{"formula": "the reaction H2O* → OH* + H* on Si-terminated tetragonal MoSi2(112) precovered with 12.1 O per nm²", "case": "1.24 nm² cell", "xc": "harmonic transition-state theory on rev-vdW-DF2", "remark": "this method missed its lab check on clean surfaces' barriers; the layer has a lower arrangement that the search missed; the surface itself rearranges; may include a further rebuilding of the surface; any barrier to entering the layer is left out", "log10 of the reaction probability per collision from the gas (300 °C, if the layer doesn't block it)": 0.0}
{"formula": "freestanding (001)-oriented HfO2 thin film 2 cation layers thick, cut from the ferroelectric orthorhombic Pca2_1 phase", "case": "polar axis c, 1×2 cell, with 1 × (O²⁻ added on the positive face and O²⁻ taken off on the negative face) per 52 Å² cell, faces named by its polarization as cut", "xc": "HSE06 on r2SCAN+rVV10 geometries", "remark": "not checked against measurements", "energy of the crystal that it was cut from relative to the bulk monoclinic (P21/c) phase [meV per cation]": 72.4}
{"formula": "Si3N4 (silicon nitride)", "sg": "P63/m, #176", "case": "(10-11) face, β-Si3N4-type structure, 15.9 Å slab, relaxed in the 1×1 cell, cut between atomic planes 0.26 Å apart, with N outermost on both sides, for the Si atom 0.59 Å below the outermost atom", "xc": "r2SCAN meta-GGA", "remark": "may depend on the slab's thickness", "outward displacement from the bulk site [Å]": -0.30, "lateral displacement from the bulk site [Å]": 0.09, "Bader charge [e]": 2.92, "shortest Si-N distance [Å]": 1.605}
{"formula": "gas-phase reaction ZrCl3(NCO) → ZrCl3 + NCO", "xc": "ωB97M-V//PBE0-D3(BJ)", "remark": "not checked against measurements", "bond dissociation enthalpy at 298 K [kJ/mol]": 480.9, "Gibbs energy of reaction at 298 K and 1 bar [kJ/mol]": 432, "Gibbs energy of reaction at 500 K and 1 bar [kJ/mol]": 398, "Gibbs energy of reaction at 700 K and 1 bar [kJ/mol]": 364}
{"formula": "intermediate in the aqueous cleavage of the Si-N bond of Si(OH)3-NHSiH3 (a cluster model of silicon nitride) by water (helped by HF)", "case": "3 further explicit waters, etchant at 1 mol/L, associative path; at this point: adduct", "xc": "B3LYP-D4/C-PCM", "Si-N distance (bond to the leaving group) [Å]": 1.964}
{"formula": "3C-gallium(III) phosphide", "case": "In substitutional on Ga", "xc": "HSE06 hybrid DFT", "distance from the In atom to its nearest neighbour, P (charge 0) [Å]": 2.47, "displacement of the In atom from the lattice site (charge 0) [Å]": 0.02}
{"formula": "gas-phase dissociative electron attachment e⁻ + SiCl4(NHMe2) → SiCl3(NHMe2) + Cl⁻", "xc": "r2SCAN-D4//ωB97X-D3(BJ)", "remark": "not checked against measurements", "thermochemical threshold energy at 0 K [eV]": 0.49}
{"formula": "a-InGaZnO (In:Ga:Zn = 3:1:1)", "case": "O atom (bonded to 1 In, 1 Ga and 2 Zn; 2.99 Å from the defect) at an O vacancy holding one H (charge -1; as H on metal; the missing O was bonded to 3 In and 1 Ga; nearest metals Ga at 1.7 Å, In at 2.4 Å, In at 2.6 Å, In at 2.9 Å and In at 3.4 Å)", "xc": "r2SCAN meta-GGA", "remark": "not checked against measurements; a learned potential made the glass; it may ionize in a larger cell; metals trap two of the electrons, and in HSE06 such forms are almost never as stable as charge +1; includes a lasting rearrangement of the glass; without the cell's charged background, about 0.2 eV higher per unit of positive charge; with the core hole its sign may differ", "initial-state O 1s binding-energy shift (relative to its element's mean in the defect-free film) [eV]": -0.12, "initial-state O 1s binding-energy shift (relative to the same atom without the defect) [eV]": -0.11}
{"formula": "one Rh atom on free-standing monolayer 1H-WS2 with one S vacancy in the upper face", "case": "where it lands from below", "xc": "r2SCAN+rVV10", "remark": "this method missed its lab check", "height above the sheet's mid-plane [Å]": -2.73}
{"formula": "nitrogen substituting for oxygen in amorphous indium gallium zinc oxide (In:Ga:Zn = 2:1:3)", "case": "at an O site originally bonded to Zn at 1.88 Å, Zn at 1.92 Å, In at 2.04 Å, Fermi level at the conduction band minimum, against ½N2 and ½O2", "xc": "HSE06 hybrid DFT", "remark": "a learned potential made the glass; not checked against measurements, and a related check on crystals missed; a single hole may be bound too weakly; one site in one model", "formation energy (charge 0) [eV]": 4.49}
{"formula": "rutile TiO2 supercell (16 formula units) containing 1 oxygen vacancy and 2 Al substituting for Ti", "case": "lowest arrangement found, (101) film at 0% biaxial strain, space group Fmm2, the ideal rutile cell's axes", "xc": "DFT-LDA", "remark": "the same calculation in PBEsol on the r2SCAN+rVV10 structure missed its lab check; functionals give different space groups; for one orientation of the dopants", "optical permittivity along a": 6.27, "optical permittivity along b": 6.27, "optical permittivity along c": 7.71}
{"formula": "clean molybdenum (110) surface", "case": "Mo(CO)6 adsorbed on a full inhibitor layer of hexafluoroacetylacetone (enol) (bound by Hhfac → C5HO2F6* + ½ H2; 2.6 per nm²), less one molecule per cell,, 1.54 nm² cell", "xc": "transition-state theory on rev-vdW-DF2//r2SCAN+rVV10", "remark": "not checked against measurements; with estimated vibrations", "Arrhenius activation energy of molecular desorption (250 °C) [eV]": 0.78, "log10 of the rate constant of molecular desorption in s⁻¹ (150 °C)": 9.7, "log10 of the rate constant of molecular desorption in s⁻¹ (250 °C)": 11.6, "log10 of the rate constant of molecular desorption in s⁻¹ (350 °C)": 12.8}